DFT results

## clean Si(001)-(2×1) with its surface layer replaced by Ge, reaction Al (second layer) + Ge (top layer) → Al (top layer) + Ge (second layer) (direct exchange between the top two layers; the two bonded atoms swap places directly, with no adatom or vacancy to help), 2.36 nm² supercell
HSE06-D3(BJ)//r²SCAN+rVV10 results
remark: not checked against measurements; the reference surface relaxed to a lower form
energy of reaction to the product, lowest-energy site found: -0.41 eV

## hydroxylated α-Al2O3(0001), with 5.1 terminal OH and 5.1 bridging OH per nm², etch step *Al + *OH + HI(g) → *Al-I + H2O(g) (HI turning OH into H2O), 1.37 nm² cell
RPBE//r²SCAN+rVV10 results
remark: not checked against measurements
E_rxn (non-interacting products minus non-interacting reactants): -0.13 eV
adsorbed product complex energy with respect to the isolated reactants: -0.22 eV
desorption energy E_des of the volatile product: 0.09 eV

## the reaction SiH2I2* → SiH2I* + I* on Co/Si-terminated CoSi(100) precovered with 3.4 CH2CHCH2 per nm², 1.17 nm² cell
RPBE//rev-vdW-DF2 results
remark: not checked against measurements; the layer rearranges into a higher form than its reference, and a lower one may exist; it may split as it lands
ΔEr (each adsorbed species calculated separately): -0.75 eV

## otherwise clean Ge(001)-2×1, reaction SiH2Cl* → SiH2* + Cl* (decomposition of an adsorbed fragment; the group's Cl moves to a surface Ge atom that is three or more bonds from its site, and its Si atom bonds to a surface Ge atom that is two bonds from its site) at the two atoms of one dimer (Ge-SiH2Cl and Sn-Cl), 2.56 nm² cell
HSE06-D3(BJ)//r²SCAN+rVV10 results
remark: not checked against measurements; the reference surface relaxed to a lower form
energy of reaction to the product, lowest-energy site found: 0.15 eV

## Si(100)-(2×1), with one F on each dimer atom, etch step F(g) → F (on its neighbour Si), with the surface's Si-Si parted (the first reaction of F• near the Si-Si dimer bond of (*O)(*Si)(*SiF)SiF; O inserted in one of its back bonds), 1.18 nm² cell
HSE06-D3(BJ)//r²SCAN+rVV10 with a ωB97M-V cluster correction results
remark: not checked against measurements; its electronic state is in doubt
energy of the product relative to the separated reactants: -3.48 eV

## amorphous SiOCN with 11% H (modelled as Si40O40N18C10H14), reaction Si-C + HBr → Si-Br + H-C of one molecule with one Si-C bond, at one 1.86 Å bond picked as typical, with the attacked Si bonded to 2 O, 1 N and 1 C, and the leaving C to 2 H and 2 Si at angles of 109°, 110° and 112° to the bond
rev-vdW-DF2 on r²SCAN+rVV10 geometries results
remark: the same calculation in r2SCAN+rVV10 missed its lab check on reaction energies; the glass is a bond-switching model
energy of reaction from the separated gas molecule and glass, negative when energetically favored: 0.03 eV

## the reaction CHC(O)CHC(O)O* → CC(O)CHC(O)O* + H* on Pt(111)
RPBE//rev-vdW-DF2 results
remark: not checked against measurements
ΔEr (each adsorbed species calculated separately): 0.12 eV

## P loss from adsorbed MoP(PF3)2 to give Mo(PF3)2* and P* on β-Mo2N(001) with Mo/N termination
RPBE//rev-vdW-DF2 results
remark: this method puts whole depositions too far uphill
ΔEr (each adsorbed species calculated separately): 0.17 eV